WMo2S6 [Cm] / LDA (remark: doubtful: it includes the strain energy of another functional's geometry) / ΔH_mix relative to MoS2 (R3m) and WS2 (R3m) -2.139 meV per atom